CsCuC2 (P42/mmc) was studied in DFT (PBEsol), where its mean electronic relative permittivity equals 3.784 and its long-wavelength refractive index (mean over directions) equals 1.945.